Calculated properties

1. In4HgAs4Se in #160, conduction-band electrons: r2SCAN with spin–orbit coupling (remark: The undoped crystal's own electrons and holes change the coefficient by 10 μV/K or more up to 10¹⁸ per cm³ at 600 K and up to 10¹⁹ at 900 K, and the second set's often at heavier doping and lower temperature too. Those values hang on the gap, and on giving electrons and holes the same relaxation time. r2SCAN usually makes a gap too narrow. HSE06 gives these bands a gap of 0.21 eV) Seebeck coefficient at 300 K and a carrier concentration of 1e+18 cm⁻³ -80 μV K⁻¹, Seebeck coefficient at 300 K and a carrier concentration of 1e+19 cm⁻³ -35 μV K⁻¹
2. Ge2O3F2 in #2: DFT (r2SCAN) average phonon frequency of the Ge atoms 281 cm^-1, average phonon frequency of the O atoms 533 cm^-1, average phonon frequency of the F atoms 340 cm^-1
3. HgCu2SiTe3S in #8: r2SCAN+rVV10 calculated band-gap energy 0.22 eV
4. CoCaGe2O6 in #15: r2SCAN+U and HSE06 ν of the strongest IR band 763 cm^-1, IR intensity of the most intense mode 1005 km/mol, ΣI_IR 5895 km/mol, largest ω_LO among the polar modes 872 cm^-1